First-principles data

At the DFT (PBE) level, TiSnO4 (Cmmm) shows a formation enthalpy of -2.3 eV atom⁻¹.
According to MACE-MPA-0+D3(BJ) (machine-learned potential), Ge1 Nb1 O8 Sc1 Si1 (I-4m2) has a formation enthalpy of -2.7 eV atom⁻¹.
At the DFT (PBEsol) level, hexagonal antiperovskite BiBa3N shows a formation enthalpy of -0.9 eV atom⁻¹.
According to r2SCAN+D3(BJ), C1 Ge1 O8 Si1 Sn1 (Imm2) (remark: doubtful: it includes the strain energy of another functional's geometry) has a formation enthalpy of -1.7 eV atom⁻¹.
According to PET-OMAD-S (machine-learned potential), ordered Zn0.75Cd0.25S0.75Se0.25 (Cm) has a formation enthalpy of -0.7 eV atom⁻¹.
According to DFT (PBEsol), ordered PbZr0.5Ti0.5O3 (Pmm2) (remark: doubtful: it includes the strain energy of another functional's geometry) has a formation enthalpy of -2.6 eV atom⁻¹.
At the DFT-LDA level, ordered Ba0.5Sr0.25Ca0.25TiO3 (Imm2) shows a formation enthalpy of -3.5 eV atom⁻¹.
According to DFT (PBE), ordered PdSi0.75Ge0.25 (Pm) (remark: doubtful: it includes the strain energy of another functional's geometry) has a formation enthalpy of -0.5 eV atom⁻¹.